Crystal, Symmetry, System, Functional, Result
Cd2 Hg3 S3 Te3 Zn1, Cm, +1% (001) biaxial strain, DFT-r2SCAN, lattice parameter a 7.645 Å; b-axis length 13.26 Å; length of lattice vector c 7.467 Å; density 6.396 g/cc; average nearest-neighbor distance 2.548 Å; shortest Te–X distance (X in the first shell) 2.626 Å
Al2 Nb1 O8 Ta1, Cm, +1% (010) biaxial strain, DFT-PBE, lattice parameter a 12.38 Å; b-axis length 3.776 Å; length of lattice vector c 6.589 Å; density 5.159 g/cc; average nearest-neighbor distance 1.882 Å; shortest O–X distance (X in the first shell) 1.805 Å
Co1 Ni1 Ru1 Si6, P3m1, at 10 GPa, DFT-PBE, lattice parameter a 3.789 Å; length of lattice vector c 9.482 Å; density 5.455 g/cc; average nearest-neighbor distance 2.298 Å; shortest Si–X distance (X in the first shell) 2.246 Å; distance from silicon to the furthest atom in its first coordination sphere 2.904 Å
Nb1 Si4 Ti1, F222, -, DFT-PBE, lattice parameter a 4.822 Å; b-axis length 8.342 Å; length of lattice vector c 8.624 Å; density 4.846 g/cc; average nearest-neighbor distance 2.550 Å; shortest Si–X distance (X in the first shell) 2.531 Å